Task: estimate the r2SCAN result for Fe₃Si₄As₃ [R3̄m, #166].
Answer: ρ 6.26 g cm⁻³, signed distance to the hull of all other phases (positive above) 243 meV/atom and cohesive energy 4.10 eV/atom

Task: estimate the r2SCAN result for Cu₄Ni₅O₉ [C2/m, #12].
Answer: ρ 6.75 g cm⁻³, signed distance to the hull of all other phases (positive above) 21 meV/atom and cohesive energy 4.54 eV/atom